the Σ3 (77-5)/(-1 -1 11)[1-10] asymmetric tilt grain boundary in fcc Cu; r²SCAN + Landauer transport (remark: this method missed its lab check; may depend on the cell's size); areal resistance: 0.121 fΩ m²; 1 − T̄ (T̄ = mean electron transmission probability): 11.9 %; specific Landauer conductance (per unit area): 0.9853 ×10¹⁵ S/m²
reaction 1/2 [RuCl2(CO)3]2(g) → Ru(s) + Cl2(g) + 3 CO(g); ωB97M-V with measured sublimation enthalpies (remark: this method missed its lab check); heat of reaction at 298 K (ΔH): 3.68 eV
intermediate in the aqueous cleavage of the Si-O bond of Si(SiH3)3-OH (a cluster model of silicon) by HF2⁻, 3 further explicit waters, etchant at 1 mol/L, associative path; at this point: adduct; ωB97M-V/SMD//B3LYP-D4; Si-O Wiberg bond order (bond to the leaving group): 0.44; IAO partial charge of the central Si: 0.59 e; IAO partial charge of the leaving oxygen atom: -0.82 e; Wiberg bond index of the newly formed Si–F bond: 0.36
sapphire (Al₂O₃), Al monovacancy adjacent to interstitial H, charge -2, C1 symmetry, atom: the defect's H, with 1 O as neighbours; r2SCAN meta-GGA; single-atom spring constant k_max along the stiffest direction with all other atoms clamped: 39.9 eV/Å²; second-largest eigenvalue of the single-atom Hessian (all other atoms frozen): 3.85 eV/Å²; on-site force constant along the softest direction (all other atoms fixed): 2.67 eV/Å²; harmonic zero-point energy difference (H minus D): 91 meV
an extra Ag atom in amorphous TiN, relaxed from the largest voids, mean over sites; RPBE on r²SCAN geometries (remark: the same calculation in r2SCAN missed its lab check; a learned potential made the glass; the glass settled further at some sites; other atoms move most in some hops; single hops understate the barrier to diffusion); lowest barrier for a single hop: 1.64 eV; dissolution energy at the saddle point of the lowest-barrier hop, relative to bulk Ag: 3.59 eV
β-Ga2O3 (C2/m), C on O's site, charge +1, spin 1/2, on the O site with 3 Ga at a mean 1.87 Å, about Cs symmetry, nucleus: Ga with 3 O at 1.83 to 1.91 Å and 1 C at 1.97 Å, 1.97 Å from the atom with the most spin, mean of 2 alike; DD-PBE0 on HSE06 geometries (remark: this charge is never the stable one; the isotropic part lacks core polarization); ⁶⁹Ga isotropic hyperfine coupling: -10.1 MHz; b(⁶⁹Ga) (axial hf term, A∥ = a + 2b): 10.6 MHz
aqueous cleavage of the Si-O bond of Si(OH)2-O in the ring Si(OH)2O(Si(OH)2O)2 (a cluster model of strained SiO2) by water, microsolvated by 3 additional waters, in pure water, associative channel; LC-ωPBE-D3(BJ)/SMD//B3LYP-D4 (remark: this method missed its lab check); G_rel of the reactant complex (RC) at 25 °C, with the infinitely separated reactants set to zero: -1.8 kJ mol⁻¹; free energy ΔG of the reaction intermediate referenced to infinitely separated reactants (adduct, 25 °C): 72.4 kJ mol⁻¹; Gibbs energy of the Si–O cleavage/H-transfer transition state TS2 at 25 °C relative to the reactants at infinite separation: 80.8 kJ mol⁻¹; relative free energy of the product complex (PC) at 25 °C, with the sum of the isolated reactants set to zero: 8.2 kJ mol⁻¹
the second transition state in the aqueous cleavage of the Si-N bond of Si(NHSiH3)2(OH)-NHSiH3 (a cluster model of silicon nitride) by HF with H3O⁺, 3 further explicit waters, etchant at 1 mol/L, its parts already together, associative path; at this point: H transfer; ωB97M-V/SMD//B3LYP-D4; Si-N Wiberg bond order (bond to the leaving group): 0.44; IAO partial charge of the central Si: 1.80 e; IAO partial charge of the leaving nitrogen atom: -0.94 e
CH₃CHC(ads) → CH₂CHC(ads) + H(ads) on Al-terminated γ-TiAl(110); rev-vdW-DF2 (remark: not checked against measurements); ΔEr (each adsorbed species calculated separately): -0.02 eV
AsH3 adsorbed on a free monolayer of MoS2, coverage 0.72 per nm², intact; r²SCAN+rVV10 (remark: not checked against measurements); ΔE_ads (negative means binding): -0.19 eV
In₂O₃:Ga (Ia-3, [Ga] = 9.5×10²⁰ cm⁻³, 3.12% of In sites), periodically repeated neutral dopants, site with 6 O neighbors and point symmetry -3, r2SCAN lattice constants of the pristine host, no SOC; TASK on r²SCAN geometries (remark: not checked against measurements; another form is close in energy, and other methods may prefer it); M_rms·V_cell for dopant scattering of electrons (q = 0.62 Å⁻¹, states 1.21 eV from Ec): 3 eV Å³
free-standing 2H-MoTe₂ monolayer with Au at the Mo site; r²SCAN+rVV10 (remark: such values missed their lab check); charge-state transition level (+2/+1) referenced to the VBM: -0.46 eV; charge-state transition level (+2/+1) under the CBM: 1.63 eV; charge-state transition energy E(+2/+1) on the absolute vacuum scale: -5.53 eV; charge-state transition level (+1/0) referenced to the VBM: 0.12 eV; donor ionization energy (+1/0): 1.05 eV; charge-state transition energy E(+1/0) on the absolute vacuum scale: -4.96 eV